Task: estimate the hybrid DFT (HSE06) result for Mg substituting for vanadium in karelianite (vanadium sesquioxide) (substituted fraction x = 1/16).
Answer: highest spin magnetic moment among all atomic sites 1.900 Bohr magnetons